Computed values

We ran revPBE on PbCaFeNbO6 (F-43m) and found that its density of states within about 0.2 eV of the Fermi level is 0.561 states/eV per atom, its spin polarisation near the Fermi level is -39.35 % and its largest spin moment on one atom is 1.924 μB. We ran GW (G₀W₀@PBE) on LaYO3 (P3m1) and found that its computed smallest direct gap is 6.123 eV. When Co4GeTi (P-6m2, #187) is calculated with r²SCAN (remark: doubtful: it includes the strain energy of another functional's geometry), the formation energy is 0.02 eV/atom. We ran LDA on AlB4N5 (Cm, #8) and found that its volume is 9.0 Å³/atom.